{"compound": "R-phase BiFeO3", "expt.": "BiFeO3 (perovskite): saturation moment per atom 0.01 μB (in a saturating field, 5 K, weak ferromagnetism of canted antiferromagnet, epitaxial film, SQUID magnetometry)", "method": "r²SCAN", "remark": "not the ground state", "total magnetic moment per atom [Bohr magnetons per atom]": 1.00}
{"compound": "Li3Ni4NbO8", "space_group": "C2/m", "system": "spins ferromagnetic", "method": "GGA-PBE", "remark": "doubtful", "total magnetic moment per atom [Bohr magnetons per atom]": 0.46}
{"compound": "ScFeGe", "space_group": "P-62m", "method": "DFT-LDA", "total magnetic moment per atom [Bohr magnetons per atom]": 0.52}
{"compound": "Fe1 Mn1 Ni2 P2", "space_group": "Pmn21, orthorhombic", "method": "r²SCAN", "total magnetic moment per atom [Bohr magnetons per atom]": 0.79}
{"compound": "Hf2 O8 Ti1 V1", "space_group": "C2/m, monoclinic", "system": "-1.6% biaxial strain in the (001) plane", "method": "GGA-PBEsol", "total magnetic moment per atom [Bohr magnetons per atom]": 0.08}
{"compound": "Fe1 Nb1 O4", "space_group": "Cmmm, orthorhombic", "system": "spins ferromagnetic", "method": "DFT-LDA", "total magnetic moment per atom [Bohr magnetons per atom]": 0.77}
{"compound": "CdCl2-type CoCl2", "space_group": "R-3m, rhombohedral", "method": "vdW-DF-C09", "total magnetic moment per atom [Bohr magnetons per atom]": 1.00}
{"compound": "Cr1 O3 Sc1", "space_group": "P4mm, tetragonal", "system": "at 6 GPa", "method": "r²SCAN", "total magnetic moment per atom [Bohr magnetons per atom]": 0.60}